PET-OMAD-S (machine-learned potential) gives MgIrZn (I4mm) a formation energy of -0.27 eV per atom.

HSE06 predicts that tetragonal Zn3GaO4 (#121) (remark: doubtful: it includes the strain energy of another functional's geometry) has a formation energy of -1.46 eV per atom.